Calculated properties

Q: What does RPBE//rev-vdW-DF2 give for the hydrogenation of hfac* by H₂O* to hfacH* and OH* on Rh(100) (Hhfac: hexafluoroacetylacetone (enol), hfac: hexafluoroacetylacetonate) (remark: a lower minimum lies just before the saddle)?
A: The activation barrier from the separately adsorbed reactants is 0.22 eV.

Q: What does rev-vdW-DF2 give for the reaction Ir(MeCp)(cod)* + O* → Ir(cyclo[CCH2CH2CHCHCH2CH2CH])(MeCp)* + OH* on Ir(100) (cod: 1,5-cyclooctadiene) (remark: this method missed its lab check; a lower path, on which other bonds change too, may exist)?
A: The activation barrier from the separately adsorbed reactants is 0.68 eV.